{"formula": "4H-silicon carbide", "case": "V_C defect, 4H polytype, charge +1, spin 1/2, on the quasi-cubic site of C, about Cs symmetry, nucleus: Si with 3 C at 1.86 to 1.90 Å, 3.24 Å from the atom with the most spin, mean of 2 alike", "xc": "DD-PBE0 on HSE06 geometries", "net spin on the atom (in its Voronoi cell) [electrons]": 0.142}
{"formula": "diamond cubic silicon", "case": "H_i–Ge_Si, charge 0, spin 1/2, about C3v symmetry, nucleus: Si with 4 Si at 2.36 Å, 4.46 Å from the atom with the most spin, mean of 3 alike", "xc": "DD-PBE0 on HSE06 geometries", "remark": "this charge is never the stable one; probably depends on the cell's size", "net spin on the atom (in its Voronoi cell) [electrons]": 0.004}